Simulation summary

interface between Cu(001) and LaOBr(001) by r2SCAN+rVV10 → metal–substrate distance 2.68 Å
interface between Pt3Sn(111) and HfSiO4(101) by r2SCAN+rVV10 → metal–substrate distance 2.25 Å
interface between Li(110) and Mo2C(101) by r2SCAN+rVV10 → metal–substrate distance 1.59 Å
TiN(001) on SnO2(110) (rutile structure) by r2SCAN+rVV10 → metal–substrate distance 2.03 Å
interface between Ir(111) and tungsten carbide-type TaN(10−10) by r2SCAN+rVV10 → metal–substrate distance 1.97 Å
Rh(111) on Al-ended Ti3AlC2(0001) (312 MAX structure) by r2SCAN+rVV10 → metal–substrate distance 1.90 Å
interface between Ag(001) and Zr-terminated CaZrO3(010) by r2SCAN+rVV10 → metal–substrate distance 2.21 Å
interface between Cd(0001) and LaPO4(010) by r2SCAN+rVV10 → metal–substrate distance 2.41 Å